First-principles data

compound & space group & theory & bulk elastic modulus [GPa] \\
\hline
SrSn2Pb & P4/mmm & DFT-PBE & 39 \\
Ta₄V & Fmmm, #69 & MACE-MPA-0 (machine-learned potential) & 195 \\
Ni2InBi & Pmn21 & SevenNet-l3i5 (machine-learned potential) & 98 \\
Fe₂PtPd & Pmmm, #47 & PET-OMat-S (machine-learned potential) & 42 \\